| crystal | symmetry | system | functional | result |
|---|---|---|---|---|
| Ba4SnSb4 | P42/nmc | at 600 K | r2SCAN+rVV10 | median mean free path of heat-carrying phonons 13 nm; median phonon group velocity (heat-carrying modes) 1.5 km/s; median relaxation time τ of the heat carriers 7.1 ps |
| Al5O3N3 | Pmm2 | - | r²SCAN | heat of formation -2.28 eV per atom |
| magnesium wolframate | P2/c, monoclinic | valence-band holes | r2SCAN with spin–orbit coupling | S (300 K, doping 1e+18 cm⁻³) 619 μV/K; S (300 K, doping 1e+19 cm⁻³) 422 μV/K; S (300 K, doping 1e+20 cm⁻³) 235 μV/K; S (300 K, doping 1e+21 cm⁻³) 113 μV/K |
| SrBi3CuS6 | Pmc21 | at 300 K | r²SCAN | ω at 50% κph accumulation (100 nm grains) 30 cm^-1; ω at 90% κph accumulation (100 nm grains) 95 cm^-1 |